Computed values

Q: What does DD-PBE0 on HSE06 geometries give for the (W(Hf) + La(Hf)) complex in ZrHfO4 [Pc, no. 7] (polar orthorhombic phase, Hf and Zr in alternate (001) planes, charge -2, spin 3/2, about C1 symmetry, nucleus: O with 2 Zr at 2.06 to 2.19 Å, 1 W at 2.16 Å and 1 La at 2.47 Å, 2.16 Å from the atom with the most spin)?
A: The a_iso(¹⁷O) is -3.72 MHz, the anisotropic part b of the ¹⁷O hyperfine interaction (A∥ = a_iso + 2b) is 1.44 MHz, the nuclear quadrupole coupling constant of ¹⁷O is -1.38 MHz and the local spin population from Voronoi analysis is 0.083 electrons.

Q: What does DD-PBE0 on HSE06 geometries give for Os on Hf's site in monoclinic HfO2 [P21/c] (charge -3, spin 1/2, about C1 symmetry, nucleus: O with 2 Hf at 2.02 to 2.13 Å and 1 Os at 2.09 Å, 2.09 Å from the atom with the most spin) (remark: this charge is never the stable one)?
A: The a_iso(¹⁷O) is 2.24 MHz, the anisotropic part b of the ¹⁷O hyperfine interaction (A∥ = a_iso + 2b) is -1.17 MHz, the nuclear quadrupole coupling constant of ¹⁷O is -2.56 MHz and the local spin population from Voronoi analysis is 0.011 electrons.

Task: estimate the PBEsol on HSE06 geometries result for the (V(O) + Ag(Zn)) complex in wurtzite ZnO [P6_3mc, no. 186] (charge +2, spin 1/2, about Cs symmetry, nucleus: O with 3 Zn at 1.94 to 2.00 Å and 1 Ag at 2.04 Å, 2.04 Å from the atom with the most spin, mean of 2 alike).
Answer: a_iso(¹⁷O) -7.90 MHz, anisotropic part b of the ¹⁷O hyperfine interaction (A∥ = a_iso + 2b) -18.7 MHz, nuclear quadrupole coupling constant of ¹⁷O -1.75 MHz and local spin population from Voronoi analysis 0.117 electrons

Task: estimate the HSE result for Ru(Zr) in m-ZrO2 (charge +1, spin 3/2, about C1 symmetry, nucleus: O with 1 Ru at 1.93 Å and 2 Zr at 2.12 Å, 1.93 Å from the atom with the most spin).
Answer: a_iso(¹⁷O) -3.59 MHz, anisotropic part b of the ¹⁷O hyperfine interaction (A∥ = a_iso + 2b) -4.35 MHz, nuclear quadrupole coupling constant of ¹⁷O -4.78 MHz, asymmetry of the EFG tensor 0.29, local spin population from Voronoi analysis 0.092 electrons and l = 0 projected spin population in the atom's PAW sphere 0.002 electrons

Q: What does DD-PBE0 on HSE06 geometries give for Cr on Ti's site in anatase TiO2 [I41/amd] (charge -1, spin 3/2, about D2d symmetry, nucleus: O with 2 Ti at 1.87 to 1.95 Å and 1 Cr at 1.97 Å, 1.97 Å from the atom with the most spin, mean of 4 alike)?
A: The a_iso(¹⁷O) is 1.71 MHz, the anisotropic part b of the ¹⁷O hyperfine interaction (A∥ = a_iso + 2b) is 0.91 MHz, the nuclear quadrupole coupling constant of ¹⁷O is -1.69 MHz and the local spin population from Voronoi analysis is 0.021 electrons.

Q: What does PBEsol on HSE06 geometries give for the (V(Al) + Ga(Al)) complex in theta-Al2O3 (charge -2, spin 1/2, on the Al site with 4 O at a mean 1.77 Å and the Al site with 4 O at a mean 1.77 Å, about C1 symmetry, nucleus: O with 4 Al at 1.80 to 2.07 Å, 2.62 Å from the atom with the most spin)?
A: The a_iso(¹⁷O) is -4.41 MHz, the anisotropic part b of the ¹⁷O hyperfine interaction (A∥ = a_iso + 2b) is -7.06 MHz, the nuclear quadrupole coupling constant of ¹⁷O is -0.88 MHz and the local spin population from Voronoi analysis is 0.041 electrons.

Task: estimate the r2SCAN on HSE06 geometries result for Fe(La) in hexagonal La2O3 [P-3m1, no. 164] (charge +1, spin 3, about Cs symmetry, nucleus: O with 5 La at 2.68 to 2.80 Å and 4 O at 2.97 to 3.02 Å, 3.31 Å from the atom with the most spin) (remark: in a test radical the isotropic part was over 25% off the all-electron value).
Answer: a_iso(¹⁷O) -14.6 MHz and anisotropic part b of the ¹⁷O hyperfine interaction (A∥ = a_iso + 2b) -19.3 MHz

Task: estimate the r2SCAN on HSE06 geometries result for Ag on Sn's site in rutile SnO2 [P42/mnm] (charge -1, spin 1, about D2h symmetry, nucleus: O with 2 Sn at 2.02 Å and 1 Ag at 2.12 Å, 2.12 Å from the atom with the most spin, mean of 2 alike) (remark: in a test radical the isotropic part was over 25% off the all-electron value).
Answer: a_iso(¹⁷O) -50.1 MHz and anisotropic part b of the ¹⁷O hyperfine interaction (A∥ = a_iso + 2b) -12.3 MHz

Q: What does HSE give for Ni(Si) in sinoite (Si2N2O) (charge 0, spin 2, about C1 symmetry, nucleus: O with 1 Si at 1.60 Å and 1 Ni at 1.77 Å, 1.77 Å from the atom with the most spin)?
A: The a_iso(¹⁷O) is -19.1 MHz, the anisotropic part b of the ¹⁷O hyperfine interaction (A∥ = a_iso + 2b) is -3.96 MHz, the nuclear quadrupole coupling constant of ¹⁷O is -3.91 MHz, the asymmetry of the EFG tensor is 0.25, the local spin population from Voronoi analysis is 0.218 electrons and the l = 0 projected spin population in the atom's PAW sphere is 0.010 electrons.

Task: estimate the r2SCAN on HSE06 geometries result for K on Ga's site in beta-Ga2O3 [C2/m] (charge +2, spin 2, on the Ga site with 4 O at a mean 1.84 Å, about C1 symmetry, nucleus: O with 2 Ga at 1.87 to 1.96 Å and 1 K at 2.36 Å, 3.69 Å from the atom with the most spin) (remark: a lower, rearranged state exists; the ground state is unsure; in a test radical the isotropic part was over 25% off the all-electron value).
Answer: a_iso(¹⁷O) -25.4 MHz and anisotropic part b of the ¹⁷O hyperfine interaction (A∥ = a_iso + 2b) -28.3 MHz

Q: What does r2SCAN on HSE06 geometries give for the (H(i) + S(O)) complex in alpha-quartz SiO2 (charge 0, spin 1/2, about C1 symmetry, nucleus: O with 2 Si at 1.61 Å, 2.45 Å from the atom with the most spin) (remark: this charge is never the stable one; in a test radical the isotropic part was over 25% off the all-electron value)?
A: The a_iso(¹⁷O) is -5.98 MHz and the anisotropic part b of the ¹⁷O hyperfine interaction (A∥ = a_iso + 2b) is -2.49 MHz.

Q: What does PBEsol on HSE06 geometries give for B on Mg's site next to Ti on Mg's site in MgO [Fm-3m] (charge +2, spin 1/2, about C1 symmetry, nucleus: O with 5 Mg at 2.09 to 2.14 Å and 1 Ti at 2.15 Å, 2.15 Å from the atom with the most spin)?
A: The a_iso(¹⁷O) is 1.85 MHz, the anisotropic part b of the ¹⁷O hyperfine interaction (A∥ = a_iso + 2b) is -2.73 MHz, the nuclear quadrupole coupling constant of ¹⁷O is -0.78 MHz and the local spin population from Voronoi analysis is 0.021 electrons.

Q: What does DD-PBE0 on HSE06 geometries give for Ru(Ge) in rutile GeO2 (charge 0, spin 1, about D2h symmetry, nucleus: O with 2 Ge at 1.86 to 1.90 Å and 1 Ru at 1.95 Å, 1.95 Å from the atom with the most spin, mean of 4 alike)?
A: The a_iso(¹⁷O) is -3.21 MHz, the anisotropic part b of the ¹⁷O hyperfine interaction (A∥ = a_iso + 2b) is -7.19 MHz, the nuclear quadrupole coupling constant of ¹⁷O is 6.53 MHz and the local spin population from Voronoi analysis is 0.075 electrons.

Q: What does PBEsol on HSE06 geometries give for F on O's site next to a vacancy of O in HfSiO4 [I41/amd] (charge -2, spin 1/2, about Cs symmetry, nucleus: O with 1 Si at 1.75 Å and 2 Hf at 2.08 to 2.20 Å, 3.91 Å from the atom with the most spin, mean of 2 alike)?
A: The a_iso(¹⁷O) is -25.7 MHz, the anisotropic part b of the ¹⁷O hyperfine interaction (A∥ = a_iso + 2b) is -1.41 MHz and the local spin population from Voronoi analysis is 0.016 electrons.

Q: What does HSE give for the (Hf(Y) + Ge(Y)) complex in cubic Y2O3 (charge -1, spin 1/2, on the Y site with 6 O at a mean 2.28 Å and the Y site with 6 O at a mean 2.28 Å, about C1 symmetry, nucleus: O with 1 Hf at 2.05 Å and 2 Y at 2.26 to 2.27 Å, 3.18 Å from the atom with the most spin)?
A: The a_iso(¹⁷O) is -11.7 MHz, the anisotropic part b of the ¹⁷O hyperfine interaction (A∥ = a_iso + 2b) is -2.56 MHz, the local spin population from Voronoi analysis is 0.025 electrons, the l = 0 projected spin population in the atom's PAW sphere is 0.001 electrons and the Np↑ − Np↓ in the atom's PAW sphere is 0.012 electrons.

Q: What does r2SCAN on HSE06 geometries give for Ru(In) in bixbyite In2O3 [Ia-3, no. 206] (charge +1, spin 1, on the In site with 6 O at a mean 2.18 Å, about Ci symmetry, nucleus: O with 1 Ru at 1.97 Å and 3 In at 2.22 to 2.30 Å, 1.97 Å from the atom with the most spin, mean of 2 alike) (remark: in a test radical the isotropic part was over 25% off the all-electron value)?
A: The a_iso(¹⁷O) is -7.40 MHz and the anisotropic part b of the ¹⁷O hyperfine interaction (A∥ = a_iso + 2b) is 4.34 MHz.